According to HSE06 ΔSCF on r2SCAN+rVV10 geometries, a Cl atom (bonded to Hf) of intact adsorbed HfCl4 on clean monoclinic HfO₂(001) slab (at a coverage of 0.95/nm²) (remark: its lab check passed, but had no case like this; the surface is metastable, as it has a lower form; partly dissociated, with a bond stretched by over 18%; a bond of the surface opens) has a core-level Cl 2p3/2 binding energy (from the vacuum level of the adsorbate-free surface, calibrated to one measured line) of 203.76 eV.